First-principles data

With PBE0-D3(BJ)/SMD//B3LYP-D4, we obtain for the process CH3C(O)OOH + Ge(OH)3(SnH3) → CH3COOH + Ge(OH)3(OSnH3) in the aqueous phase (pure water as a continuum only, non-dissociated solutes at 1 mol/L) (remark: checked against only a few measurements) a Gibbs free energy change for the reaction at 25 °C of -338.8 kJ mol⁻¹. Calculations on the process H3PO4 + SiH2(OSiH3)2 → P(O)(OH)2(OSiH2OSiH3) + SiH3(OH) in the aqueous phase (pure water as a continuum only, non-dissociated solutes at 1 mol/L) with ωB97M-V/SMD//B3LYP-D4 (remark: checked against only a few measurements) yield a Gibbs free energy change for the reaction at 25 °C of 10.6 kJ mol⁻¹ and an electronic reaction energy ΔE of 2.7 kJ mol⁻¹. With LC-ωPBE-D3(BJ)/SMD//B3LYP-D4, we obtain for the process SiF(CH3)2(OSiH3) + H2O → SiF(OH)(CH3)2 + SiH3(OH) in the aqueous phase (pure water as a continuum only, non-dissociated solutes at 1 mol/L) (remark: checked against only a few measurements) a Gibbs free energy change for the reaction at 25 °C of 7.3 kJ mol⁻¹. Calculations on the aqueous reaction HOOCCOOH + Ta(O)(OH)2(OTa(O)(OH)2) → Ta(O)(OH)2(OC(O)(C(O)(OH))) + Ta(O)(OH)3 (pure water as a continuum only, non-dissociated solutes at 1 mol/L) with DLPNO-CCSD(T)/CBS//B3LYP-D4 plus ωB97M-V/SMD solvation (remark: checked against only a few measurements) yield a Gibbs free energy change for the reaction at 25 °C of 22.3 kJ mol⁻¹. With r²SCAN-D4/SMD//B3LYP-D4, we obtain for the reaction H2SO4 + SiF2(OH)(OSiH3) → SiF2(OH)(OS(O)2(OH)) + SiH3(OH) in aqueous solution (pure water as a continuum only, non-dissociated solutes at 1 mol/L) (remark: checked against only a few measurements) a Gibbs free energy change for the reaction at 25 °C of 38.1 kJ mol⁻¹. With ωB97M-V/C-PCM//B3LYP-D4, we obtain for the aqueous reaction H2O + Si(OH)3(NHSi(OH)3) → Si(OH)3(NH2) + Si(OH)4 (undissociated molecules at 1 mol/L in pure water, no explicit solvent) (remark: checked against only a few measurements) a Gibbs free energy change for the reaction at 25 °C of -44.0 kJ mol⁻¹. With r²SCAN-D4/SMD//B3LYP-D4, we obtain for the aqueous reaction Si(CH3)(OSiH3)3 + H2SO4 → Si(CH3)(OSiH3)2(OS(O)2(OH)) + SiH3(OH) (undissociated molecules at 1 mol/L in pure water, no explicit solvent) (remark: checked against only a few measurements) a Gibbs free energy change for the reaction at 25 °C of 17.3 kJ mol⁻¹. With PBE0-D3(BJ)/SMD//B3LYP-D4, we obtain for the aqueous reaction Si(CH3)(NH2)2(NHSiH3) + H2O → Si(OH)(CH3)(NH2)2 + SiH3(NH2) (undissociated molecules at 1 mol/L in pure water, no explicit solvent) (remark: checked against only a few measurements) a Gibbs free energy change for the reaction at 25 °C of -37.9 kJ mol⁻¹. Calculations on the process Si(CH3)3(NHSiH3) + H2O → Si(OH)(CH3)3 + SiH3(NH2) in the aqueous phase (pure water as a continuum only, non-dissociated solutes at 1 mol/L) with DLPNO-CCSD(T)/CBS//B3LYP-D4 plus ωB97M-V/SMD solvation (remark: checked against only a few measurements) yield a Gibbs free energy change for the reaction at 25 °C of -37.3 kJ mol⁻¹. Calculations on the process HF + Si(NH2)3(NHSiF3) → SiF3(NH2) + SiF(NH2)3 in the aqueous phase (pure water as a continuum only, non-dissociated solutes at 1 mol/L) with DLPNO-CCSD(T)/CBS//B3LYP-D4 plus ωB97M-V/SMD solvation (remark: checked against only a few measurements; the continuum hydrates HF too weakly) yield a Gibbs free energy change for the reaction at 25 °C of -83.6 kJ mol⁻¹. With LC-ωPBE-D3(BJ)/SMD//B3LYP-D4, we obtain for the aqueous reaction H3PO4 + Si(OH)3(OSiF2(OSi(OH)3)) → SiF2(OSi(OH)3)(OP(O)(OH)2) + Si(OH)4 (pure water as a continuum only, non-dissociated solutes at 1 mol/L) (remark: checked against only a few measurements) a Gibbs free energy change for the reaction at 25 °C of 13.5 kJ mol⁻¹. Calculations on the formation of In(OH)2(NH2)(H2O) and InF(OH)2(H2O) from H2O and In(OH)2(NHInF(OH)(H2O))(H2O) in aqueous solution (pure water as a continuum only, non-dissociated solutes at 1 mol/L) with ωB97M-V/C-PCM//B3LYP-D4 (remark: checked against only a few measurements) yield a Gibbs free energy change for the reaction at 25 °C of 8.1 kJ mol⁻¹. Calculations on the aqueous reaction H3PO4 + H4O4Si2 (SMILES O[Si]1(O)O[SiH2]O1) → Si(OH)2(OSiH2OH)(OP(O)(OH)2) (pure water as a continuum only, non-dissociated solutes at 1 mol/L) with PBE0-D3(BJ)/SMD//B3LYP-D4 (remark: checked against only a few measurements) yield a Gibbs free energy change for the reaction at 25 °C of -84.9 kJ mol⁻¹. Calculations on the aqueous reaction Si(NH2)(OSiH3)2(NHSiH3) + H2O → SiH3(NH2) + Si(OH)(NH2)(OSiH3)2 (undissociated molecules at 1 mol/L in pure water, no explicit solvent) with ωB97M-V/SMD//B3LYP-D4 (remark: checked against only a few measurements) yield a Gibbs free energy change for the reaction at 25 °C of -33.4 kJ mol⁻¹ and an electronic reaction energy ΔE of -18.0 kJ mol⁻¹. With ωB97M-V/SMD//B3LYP-D4, we obtain for the formation of InF(OH)2(H2O) and In(OH)3(H2O) from H2O and In(OH)2(OInF(OH)(H2O))(H2O) in aqueous solution (pure water as a continuum only, non-dissociated solutes at 1 mol/L) (remark: checked against only a few measurements) a Gibbs free energy change for the reaction at 25 °C of 34.6 kJ mol⁻¹ and an electronic reaction energy ΔE of 71.9 kJ mol⁻¹. With DLPNO-CCSD(T)/CBS//B3LYP-D4 plus ωB97M-V/SMD solvation, we obtain for the process H3PO4 + Si(OH)3(OBF2) → P(O)(OH)2(OBF2) + Si(OH)4 in the aqueous phase (pure water as a continuum only, non-dissociated solutes at 1 mol/L) (remark: checked against only a few measurements) a Gibbs free energy change for the reaction at 25 °C of 17.7 kJ mol⁻¹. With PBE0-D3(BJ)/SMD//B3LYP-D4, we obtain for the aqueous reaction H2O + SiH(OH)3 → Si(OH)4 + H2 (undissociated molecules at 1 mol/L in pure water, no explicit solvent) (remark: checked against only a few measurements) a Gibbs free energy change for the reaction at 25 °C of -81.8 kJ mol⁻¹. Calculations on the process HCl + Si(NH2)3(NHSiH3) → SiH3(NH2) + SiCl(NH2)3 in the aqueous phase (pure water as a continuum only, non-dissociated solutes at 1 mol/L) with ωB97M-V/C-PCM//B3LYP-D4 (remark: checked against only a few measurements) yield a Gibbs free energy change for the reaction at 25 °C of -42.7 kJ mol⁻¹. Calculations on the aqueous reaction H2O2 + H10OSi5 (SMILES O[SiH]1[SiH2][SiH2][SiH2][SiH2]1) → H2O + H10O2Si5 (SMILES O[SiH]1O[SiH2][SiH2][SiH2][SiH2]1) (pure water as a continuum only, non-dissociated solutes at 1 mol/L) with DLPNO-CCSD(T)/CBS//B3LYP-D4 plus ωB97M-V/SMD solvation (remark: checked against only a few measurements) yield a Gibbs free energy change for the reaction at 25 °C of -532.2 kJ mol⁻¹. Calculations on the process H2O + SiF2(OH)(OSiF3) → SiF3(OH) + SiF2(OH)2 in the aqueous phase (pure water as a continuum only, non-dissociated solutes at 1 mol/L) with LC-ωPBE-D3(BJ)/SMD//B3LYP-D4 (remark: checked against only a few measurements) yield a Gibbs free energy change for the reaction at 25 °C of -9.6 kJ mol⁻¹. With LC-ωPBE-D3(BJ)/SMD//B3LYP-D4, we obtain for the aqueous reaction H2O + H15FOSi10 (SMILES O[Si]1(F)[SiH]2[SiH2][SiH]3[SiH2][SiH]([SiH2]2)[SiH2][SiH]1[SiH2]3) → H17FO2Si10 (SMILES O[Si](O)(F)[SiH]1[SiH2][SiH]2[SiH2][SiH2][SiH2][SiH]([SiH2]2)[SiH2]1) (pure water as a continuum only, non-dissociated solutes at 1 mol/L) (remark: checked against only a few measurements) a Gibbs free energy change for the reaction at 25 °C of -62.8 kJ mol⁻¹. With LC-ωPBE-D3(BJ)/SMD//B3LYP-D4, we obtain for the process H2O2 + Ge(OH)(GeH3)3 → H2O + Ge(OOH)(GeH3)3 in the aqueous phase (pure water as a continuum only, non-dissociated solutes at 1 mol/L) (remark: checked against only a few measurements) a Gibbs free energy change for the reaction at 25 °C of 4.5 kJ mol⁻¹. With PBE0-D3(BJ)/SMD//B3LYP-D4, we obtain for the process H2O + SiF(OH)2(OSiF3) → SiF3(OH) + SiF(OH)3 in the aqueous phase (pure water as a continuum only, non-dissociated solutes at 1 mol/L) (remark: checked against only a few measurements) a Gibbs free energy change for the reaction at 25 °C of -3.7 kJ mol⁻¹. Calculations on the aqueous reaction HF + Si(OH)3(OSi(OH)(OSi(OH)3)2) → Si(OH)4 + Si(OH)3(OSiF(OH)(OSi(OH)3)) (pure water as a continuum only, non-dissociated solutes at 1 mol/L) with PBE0-D3(BJ)/SMD//B3LYP-D4 (remark: checked against only a few measurements; the continuum hydrates HF too weakly) yield a Gibbs free energy change for the reaction at 25 °C of -14.0 kJ mol⁻¹. With ωB97M-V/SMD//B3LYP-D4, we obtain for the aqueous reaction H4F2O3Si3 (SMILES F[Si]1(F)O[SiH2]O[SiH2]O1) + H3PO4 → SiF2(OP(O)(OH)2)(OSiH2OSiH2OH) (pure water as a continuum only, non-dissociated solutes at 1 mol/L) (remark: checked against only a few measurements) a Gibbs free energy change for the reaction at 25 °C of 13.8 kJ mol⁻¹ and an electronic reaction energy ΔE of -33.8 kJ mol⁻¹. With PBE0-D3(BJ)/SMD//B3LYP-D4, we obtain for the reaction H3PO4 + Si(OH)(NHSiH3)3 → SiH3(NH2) + Si(OH)(NHSiH3)2(OP(O)(OH)2) in water (pure water as a continuum only, non-dissociated solutes at 1 mol/L) (remark: checked against only a few measurements) a Gibbs free energy change for the reaction at 25 °C of -37.2 kJ mol⁻¹. With LC-ωPBE-D3(BJ)/SMD//B3LYP-D4, we obtain for the process CH3C(O)OOH + SiH2(OH)(SbH2) → CH3COOH + SiH2(OH)(OSbH2) in the aqueous phase (pure water as a continuum only, non-dissociated solutes at 1 mol/L) (remark: checked against only a few measurements) a Gibbs free energy change for the reaction at 25 °C of -421.5 kJ mol⁻¹. With DLPNO-CCSD(T)/CBS//B3LYP-D4 plus ωB97M-V/SMD solvation, we obtain for H2SO4 + Si(OH)3(OSi(OH)3) → Si(OH)3(OS(O)2(OH)) + Si(OH)4 (aqueous phase) (pure water as a continuum only, non-dissociated solutes at 1 mol/L) (remark: checked against only a few measurements) a Gibbs free energy change for the reaction at 25 °C of 14.8 kJ mol⁻¹. Calculations on the process HF + SiF(OH)3 → H2O + SiF2(OH)2 in the aqueous phase (pure water as a continuum only, non-dissociated solutes at 1 mol/L) with DLPNO-CCSD(T)/CBS//B3LYP-D4 plus ωB97M-V/SMD solvation (remark: checked against only a few measurements; the continuum hydrates HF too weakly) yield a Gibbs free energy change for the reaction at 25 °C of -30.2 kJ mol⁻¹. Calculations on the aqueous reaction H3PO4 + Zn(OH)(OSn(OH)3)(H2O)2 → Sn(OH)3(OP(O)(OH)2) + Zn(OH)2(H2O)2 (undissociated molecules at 1 mol/L in pure water, no explicit solvent) with DLPNO-CCSD(T)/CBS//B3LYP-D4 plus ωB97M-V/SMD solvation (remark: checked against only a few measurements) yield a Gibbs free energy change for the reaction at 25 °C of -5.1 kJ mol⁻¹. Calculations on the solution reaction HF + Si(OH)3(OSiF2(OH)) → SiF2(OH)2 + SiF(OH)3 (solvent: water) (pure water as a continuum only, non-dissociated solutes at 1 mol/L) with ωB97M-V/SMD//B3LYP-D4 (remark: checked against only a few measurements; the continuum hydrates HF too weakly) yield a Gibbs free energy change for the reaction at 25 °C of -36.7 kJ mol⁻¹ and an electronic reaction energy ΔE of -22.7 kJ mol⁻¹. Calculations on the solution reaction H2O + Si(OH)3(CH(SiH3)2) → Si(OH)4 + SiH3(CH2SiH3) (solvent: water) (pure water as a continuum only, non-dissociated solutes at 1 mol/L) with DLPNO-CCSD(T)/CBS//B3LYP-D4 plus ωB97M-V/SMD solvation (remark: checked against only a few measurements) yield a Gibbs free energy change for the reaction at 25 °C of -92.4 kJ mol⁻¹.